crystal	space group	case	theory	remark	result
PdAuCa2	P4/mmm	-	PBEsol	without LO-TO splitting	maximum zone-center phonon frequency (no LO-TO splitting) 209 cm⁻¹
Sr4Sb2O	I4mm	-2% uniaxial strain along [001]	HSE06	-	computed bandgap energy 1.5 eV
Sc2SSe2	Immm	-	PBEsol	-	volume 22 Å³ per atom
ZrHfCa2SbP3	Pm	at 1 GPa	HSE06	-	electronic density of states near the Fermi level (within about 0.2 eV) 0.107 states/eV per atom
ScLu2Li3Te6	P-31m	-	PBEsol	-	conduction-band effective mass 0.45 m0
Pb2AsI	R-3m	-	PBEsol	-	computed bandgap energy 0.0 eV
Bi3K3Te2SSe3	Cm	-	r²SCAN	-	conduction-band effective mass 0.20 m0
CoIrRuNb	Pmmm	at 6 GPa	HISS	-	lowest optical phonon frequency at Γ (imaginary shown as negative) 167.2 cm⁻¹
W3Ta2Mo	Cmm2	-	HISS+SOC	-	computed bandgap energy 0.0 eV
Zn2PdRu	Fm-3m	-	SCAN+rVV10	-	electronic density of states near the Fermi level (within about 0.2 eV) 0.629 states/eV per atom; average Fermi velocity 5.350 10⁵ m/s
Al3Ga3InP7	R3m	on the lattice of InGa3Al3As7	r²SCAN	-	mean nearest-neighbour distance 2.461 Å; avg. NN distance at the P site (4 neighbors) 2.485 Å
Ti2ZrZn	P4mm	-	r2SCAN+SOC	-	electronic density of states near the Fermi level (within about 0.2 eV) 1.014 states/eV per atom; average Fermi velocity 2.607 10⁵ m/s
Ba2FeTaO6	Fm-3m	-	PBE0	not the ground state	volume 13 Å³ per atom
RuO4	I-42m	-	vdW-DF-C09	without LO-TO splitting	maximum zone-center phonon frequency (no LO-TO splitting) 956 cm⁻¹
YLu3Co4	Cm	-	PBEsol	-	computed bandgap energy 0.0 eV
RhK2O2F	P-3m1	-	r²SCAN	doubtful	conduction-band effective mass 4.19 m0
CaP2	P21/m	-	PBEsol	-	lowest optical phonon frequency at Γ (imaginary shown as negative) 101.6 cm⁻¹
InLaS2	Pmma	-	r²SCAN	-	lowest optical phonon frequency at Γ (imaginary shown as negative) -85.71 cm⁻¹
RbKAgNbO4	I-4	-	PBEsol	-	elastic stiffness coefficient c44 11.28 GPa; highest Γ-point phonon frequency of the simulation cell 798.5 cm⁻¹; Poisson's ratio (Voigt–Reuss–Hill average) 0.409; vL (polycrystal) 3.720 km/s; polycrystalline shear wave velocity 1.458 km/s; Debye characteristic temperature from elastic data 182.1 K
Mo2Ti3	R-3m	-	LAK	-	formation energy from the elements -0.1 eV/atom
SnCaCu2SSe3	Cm	-	r²SCAN	-	lowest optical phonon frequency at Γ (imaginary shown as negative) 44.13 cm⁻¹
Ga2AlPSb2	P3m1	-	PET-OMat-S (machine-learned potential)	-	lowest optical phonon frequency at Γ (imaginary shown as negative) 41.59 cm⁻¹
Mo2VTa3	P4/mmm	-	HSE06	-	computed bandgap energy 0.0 eV
ZnNa4As2	R-3m	-	LDA	-	volume 25 Å³ per atom
Ag4Ca2Ba2As3P	Cm	-	PET-MAD-S 1.6 (machine-learned potential)	-	shear modulus (VRH average) 31.75 GPa; modulus of elasticity (Hill average) 79.94 GPa; highest Γ-point phonon frequency of the simulation cell 247.7 cm⁻¹; BaCaAg2As2–BaCaAg2P2 mixing energy (P-3m1 endmembers as reference) 2.034 meV/atom; Poisson's ratio (Voigt–Reuss–Hill average) 0.259; vL (polycrystal) 4.073 km/s
PbAsO2I	Cmcm	-	DD-r2SCANH	-	computed bandgap energy 3.2 eV
antifluorite Rb2Se	-	-	HSE06	-	computed bandgap energy 2.7 eV
GaInZn2Ti2	P-6m2	-	PBEsol	doubtful	bulk resistivity at room temperature 46 μΩ-cm
PdNiMnS6	P312	-	rVV10	not the ground state; doubtful: it relaxed to a cell whose proportions differ from the given one's by over 8%; without LO-TO splitting	maximum zone-center phonon frequency (no LO-TO splitting) 317 cm⁻¹
CoLi3O4	Cmmm	on the lattice of Li3IrO4	PBEsol	-	maximum local spin moment 1.205 Bohr magnetons
ZnAu2Al	Cm	-	PET-OMAD-S (machine-learned potential)	-	shear modulus (VRH average) 26.28 GPa; modulus of elasticity (Hill average) 73.49 GPa; Poisson's ratio (Voigt–Reuss–Hill average) 0.398; vL (polycrystal) 3.488 km/s; polycrystalline shear wave velocity 1.434 km/s; Debye characteristic temperature from elastic data 192.6 K
Mg2Ge4S3Se3	Cm	-	rev-vdW-DF2	doubtful: it includes the strain energy of another functional's geometry	formation energy from the elements -0.7 eV/atom